First-principles data

Task: estimate the LAK on r²SCAN+rVV10 geometries result for hexagonal 2H-WS2 (P63/mmc) with S sites 1% occupied by F (3.7×10²⁰ dopants/cm³) (bulk, supercell with neutral dopants, fixed undoped r2SCAN+rVV10 lattice, Wyckoff site symmetry m, spin-orbit coupling omitted) (remark: not checked against measurements; another form is close in energy, and other methods may prefer it).
Answer: CBM weight on F 1.5 % and conduction-band-edge spin splitting ΔEc (minority − majority) -0.026 eV